the Ti-Mn-Rh-Ga compound Ti3MnRh2Ga3 (space group P-62m) was studied in r2SCAN meta-GGA, where its electrons per atom (filled shells, Ga 4s) equals 1.1, its band centre from the Fermi level (filled shells, Ga 4s) equals -7.40 eV, its electrons per atom (filled shells, Ga 4p) equals 2.4 and its band centre from the Fermi level (filled shells, Ga 4p) equals -3.41 eV.
ZnO (zinc oxide) (space group P63mc) was studied in r2SCAN meta-GGA, where its electrons per atom (filled shells, Zn 3d) equals 9.9, its band centre from the valence band top (filled shells, Zn 3d) equals -4.64 eV, its electrons per atom (filled shells, O 2p) equals 5.4 and its band centre from the valence band top (filled shells, O 2p) equals -3.14 eV.
TlBr5 (space group Cm) was studied in r²SCAN+rVV10, where its electrons per atom (filled shells, Tl 6s) equals 2.0, its band centre from the valence band top (filled shells, Tl 6s) equals -3.79 eV, its electrons per atom (filled shells, Tl 6p) equals 0.8, its electrons per atom (filled shells, Br 4p) equals 5.1 and its band centre from the valence band top (filled shells, Br 4p) equals -2.29 eV.
the Nb-Mo-Ir compound Nb6MoIr (space group Amm2) was studied in r2SCAN meta-GGA, where its electrons per atom (filled shells, Nb 4d) equals 4.2, its band centre from the Fermi level (filled shells, Nb 4d) equals -2.06 eV, its electrons per atom (filled shells, Mo 4d) equals 5.3, its band centre from the Fermi level (filled shells, Mo 4d) equals -2.05 eV, its electrons per atom (filled shells, Ir 5d) equals 7.8 and its band centre from the Fermi level (filled shells, Ir 5d) equals -3.60 eV.
the Sr-Sn compound SrSn4 (space group Imma) was studied in r2SCAN meta-GGA, where its electrons per atom (filled shells, Sn 5s) equals 1.6, its band centre from the Fermi level (filled shells, Sn 5s) equals -6.90 eV, its electrons per atom (filled shells, Sn 5p) equals 2.6 and its band centre from the Fermi level (filled shells, Sn 5p) equals -2.82 eV.
Within r²SCAN+U, Cu3Mn3O8 (space group P43212) is found to have an electrons per atom (filled shells, Cu 3d) of 9.5, a band centre from the valence band top (filled shells, Cu 3d) of -2.30 eV, an electrons per atom (filled shells, Mn 3d) of 4.8, a band centre from the valence band top (filled shells, Mn 3d) of -5.07 eV, an electrons per atom (filled shells, O 2p) of 5.0 and a band centre from the valence band top (filled shells, O 2p) of -4.67 eV.
K3Ce2AcSe6 (potassium cerium actinium selenide) (space group C2/m) was studied in r²SCAN+rVV10, where its electrons per atom (filled shells, K 3p) equals 6.0, its band centre from the valence band top (filled shells, K 3p) equals -14.25 eV, its electrons per atom (filled shells, Ce 5d) equals 1.7, its electrons per atom (filled shells, Ce 4f) equals 1.2, its band centre from the valence band top (filled shells, Ce 4f) equals -0.21 eV and its electrons per atom (filled shells, Ac 6d) equals 1.8.
Within r²SCAN+U, CoV2O6 (cobalt vanadium oxide) (space group P21/c) is found to have an electrons per atom (filled shells, Co 3d) of 7.1, a band centre from the valence band top (filled shells, Co 3d) of -2.49 eV, an electrons per atom (filled shells, V 3d) of 2.8, a band centre from the valence band top (filled shells, V 3d) of -3.98 eV, an electrons per atom (filled shells, O 2p) of 4.8 and a band centre from the valence band top (filled shells, O 2p) of -3.24 eV.